With LAK ΔSCF on r2SCAN geometries, we obtain for an O atom (neighbours Ga at 1.89 Å (which has 4 O), Zn at 1.96 Å (4 O), Zn at 1.99 Å (4 O), Zn at 2.00 Å (4 O)) in amorphous InGaZnO4 (defect-free, quenched sample 6) (remark: not checked against measurements; a learned potential made the glass) an E_B(O 1s) − ⟨E_B(O 1s, defect-free film)⟩ of 0.86 eV.
Calculations on an O atom (in C4CoO4; bonded to C; O-C 1.15 Å; one of 6 alike) of reacted Co2(CO)8 (split into 2 × C4CoO4 (on Co and Si)) on uncovered (111) face of CoSi2 with a terminal silicon–cobalt–silicon trilayer (coverage = 0.91/nm2) with PBEsol ΔSCF on r2SCAN+rVV10 geometries (remark: not checked against measurements; other products may be lower) yield a core-level shift (CLS) of O 1s, after addition of the surface's pre-adsorption work function, with respect to the mean over the distinct O atoms bound to C in the free Co2(CO)8 molecule of -1.96 eV.
Calculations on an Y_Al center in alpha-alumina (space group #167) (charge 0, atom: O with 4 Al at 1.87 to 2.05 Å, 3.1 Å from the defect) with HSE06 ΔSCF on r2SCAN geometries (remark: such values missed their lab check) yield an O 1s core-level shift (CLS) referenced to the ideal bulk crystal of 0.05 eV.
With LAK ΔSCF on r2SCAN geometries, we obtain for an O atom (neighbours Zn at 1.94 Å (which has 4 O), Zn at 2.00 Å (4 O), In at 2.12 Å (6 O), In at 2.15 Å (6 O)) in a-In-Zn-O (cation ratio In:Zn = 1:3) (defect-free, melt-quenched sample 4) (remark: not checked against measurements; a learned potential made the glass) an E_B(O 1s) − ⟨E_B(O 1s, defect-free film)⟩ of 0.19 eV.
Calculations on an O atom (in CO2; bonded to C; accepting an H bond from O) of reacted CO2 (turned into CHO3 (with OH from the slab, on Hf)) on amorphous HfO2 with 6.7 OH groups/nm² (coverage = 0.84/nm2) with r2SCAN ΔSCF on r2SCAN+rVV10 geometries (remark: not checked against measurements; one small patch, and a learned potential made the glass; other products may be lower) yield an O 1s XPS chemical shift referenced to the O atom bonded to C in the free CO2 molecule of -5.55 eV, an initial-state contribution to the oxygen 1s chemical shift from oxygen bonded to carbon in CO2 vapour of -3.39 eV and a core-hole screening part of the O 1s CLS relative to O bonded to C in an isolated CO2 molecule of -2.16 eV.
Calculations on an O atom (neighbours Ga at 1.84 Å (which has 4 O), Zn at 1.94 Å (4 O), Zn at 1.94 Å (4 O); 2.58 Å from the defect) at an O vacancy holding one H (charge -1; as H on metal; the missing O was bonded to 1 In and 2 Zn; nearest metals Zn at 1.9 Å, Zn at 2.3 Å, Zn at 2.9 Å, In at 2.9 Å and Zn at 3.3 Å) in amorphous In-Ga-Zn-O (In:Ga:Zn = 1:1:2) with r2SCAN ΔSCF (remark: not checked against measurements; a learned potential made the glass; it may ionize in a larger cell; metals trap two of the electrons, and in HSE06 such forms are almost never as stable as charge +1; includes a lasting rearrangement of the glass; without the cell's charged background, about 0.2 eV higher per unit of positive charge) yield an E_B(O 1s) − ⟨E_B(O 1s, defect-free film)⟩ of 0.45 eV.
With RPBE ΔSCF on r2SCAN+rVV10 geometries, we obtain for an O atom (in CO; bonded to C) of reacted Mo(CO)6 (split into C5MoO5 (on Ir and O) and CO (on Ir)) on O-covered Ir(111) (0.25 ML, fcc sites, 2×2) (coverage = 0.98/nm2) (remark: not checked against measurements; other products may be lower) a shift in oxygen 1s binding energy, referred to the vacuum level by adding the adsorbate-free surface's work function, from that of oxygen bonded to carbon in molybdenum hexacarbonyl vapor of -3.84 eV.
With r2SCAN ΔSCF on r2SCAN+rVV10 geometries, we obtain for an O atom (in a molecule with no bond to the surface; bonded to H and O; accepting an H bond from O, donating an H bond to O) of intact adsorbed H2O2 on (101) surface of α-cristobalite SiO2 with a single-silanol density of 4.9 nm⁻² (coverage = 0.61/nm2) (remark: not checked against measurements; less sure, as electrons probably drifted into a level that the hole pulls down) a shift in oxygen 1s binding energy from that of oxygen bonded to hydrogen and oxygen in H2O2 vapor of -0.59 eV and a final-state (screening) part of the O 1s shift (relative to O bonded to H and O in gaseous H2O2) of -1.43 eV.
With HSE06 ΔSCF on r2SCAN geometries, we obtain for a Mo_Ga center in monoclinic gallium oxide (charge +3, on the Ga site with 4 O at 1.84 to 1.87 Å, atom: O with 1 Mo at 1.76 Å and 1 Ga at 2.19 Å, 1.8 Å from the defect) (remark: such values missed their lab check) a ΔE_B(O 1s) relative to the same site in the perfect lattice of 2.23 eV and an O 1s core-level binding energy shift relative to the average over O sites in the perfect crystal of 2.33 eV.
With HSE06 ΔSCF, we obtain for an O atom (bonded to 2 Si at 1.61 to 1.62 Å with an angle of 136°; 5.3 Å into the amorphous SiO2 from the interface) in a stack of model 3 of the SiO2/Si(001) interface (remark: atoms' shifts narrowly missed their lab check; one small model of the interface) an O 1s chemical shift from the average binding energy in the bulk-like region of the amorphous SiO2 of -0.04 eV.